According to PBEsol on HSE06 geometries, a La(Hf)-Liᵢ pair in monoclinic hafnium dioxide (charge +1, spin 1/2, about C1 symmetry, nucleus: O with 1 O at 2.13 Å and 4 Hf at 2.18 to 2.73 Å, with the most spin) has a ¹⁷O Fermi contact term of -47.9 MHz, a uniaxial hyperfine constant b of the oxygen-17 nucleus (A∥ = a + 2b) of -77.1 MHz, an eQV_zz/h at the ¹⁷O nucleus of -6.92 MHz and a Voronoi spin population of the atom of 0.485 electrons.